formula, space group, case, functional, remark, work function φ [eV]
Zn₂Fe(001), I4₁/amd, 21.8 Å thick layer, WC, -, 3.93
AlNiRuMn(110), F4̄3m, 8.2 Å thick layer, SOGGA, -, 4.69
Al₂Ga₂Co₃(0001), R3̄m, 12.8 Å thick layer, DFT-PBEsol, -, 4.83
cementite-type Cr₃C(010), -, 6.6 Å thick layer, DFT-r2SCAN, doubtful, 4.16
NiAg2Al5, R3m, "(11-20) surface, 7.1 Å film", DFT-r2SCAN, "doubtful: the cells may differ in a second way, such as a distortion that only some of them made, so their differences needn't come from the stated change", 4.22
MoAl, Fd-3m, "(110) surface, 4.4 Å film", DFT-PBEsol, -, 4.62
Pt₄Co(110), I4/m, 12.9 Å thick layer, DFT-r2SCAN, -, 5.22
MoTiN(110), I4₁md, 4.4 Å thick layer, WC, -, 3.28
Ru₂GeSi(110), Fm3̄m, 8.4 Å thick layer, TM, -, 4.85
Cu₂Ni₇La₃(100), C2/m, 8.2 Å thick layer, HISS, -, 3.28
Ba2SbSnP, P21/m, "(100) surface, 22.1 Å film", DFT-PBEsol, doubtful, 2.87
Zn₃Cu₂Sc₂(100), C2/m, 4.2 Å thick layer, DFT-r2SCAN, -, 3.42
Pd₂CaPAs(100), I4mm, 6.3 Å thick layer, DFT-r2SCAN, -, 3.99
Nb₉Ta₂(001), C2/m, 18.6 Å thick layer, DFT-r2SCAN, -, 3.85
SnHf₂(001), I4/mmm, 19.2 Å thick layer, vdW-DF-C09, -, 3.42
NiPt₃(110), Pmmm, 4.4 Å thick layer, PBEsol+SOC, -, 5.59
YZnNiGe2, I-4m2, "(100) surface, 8.0 Å film", DFT (LDA), -, 4.26
Ni₂Mn, -, "(001)-cut slab, ~11 Å slab cut parallel to the {100} planes of the cubic parent structure", DFT-HSE06, -, 4.41
Au₃TiMg₂(110), P4/mmm, 8.9 Å thick layer, DFT-r2SCAN, -, 4.04
CuCo₂Ti₃(101̄0), P3̄m1, 14.5 Å thick layer, BEEF-vdW, doubtful, 3.98
CuAl8, I4/mmm, "(110) surface, 11.9 Å film", DFT-PBEsol, -, 4.44
In₄Rh₂Ir(101̄1), R3̄m, 7.7 Å thick layer, r2SCAN+SOC, -, 4.13
IrSr₂N₂(001), I4/mmm, 12.4 Å thick layer, r2SCAN+SOC, -, 1.49
Ni₆HfGe₆(101̄1), P6/mmm, 3.8 Å thick layer, DFT-HSE06, -, 4.71
NiWSi(001), Pnma, 3.5 Å thick layer, DFT-HSE06, -, 4.26
MgSr₅(101̄0), P6̄2m, 18.2 Å thick layer, DFT-r2SCAN, -, 2.54
Sc3Ir2In3, -, "(10-10) film, about 13 Å thick (on the ordered crystal's own axes)", DFT-PBEsol, -, 3.54
PtIrTiMg(100), I4̄m2, 8.3 Å thick layer, r2SCAN+SOC, -, 4.46
Co₄CaAs₂, -, "(100)-cut slab, approximately 14 Å thick, indexed in the ordered unit cell, with Bi on the outermost As sites", DFT-r2SCAN, doubtful, 4.06
Ni₂Si, -, "(100)-cut slab, ~8 Å thick, outermost Ni replaced by Co", DFT-HSE06, doubtful, 4.67
Zr4Al, I4/m, "(110) surface, 14.9 Å film", DFT-PBEsol, -, 3.43
SbSe2, P-3m1, "sheet, 5 layers", vdW-DF2, -, 6.06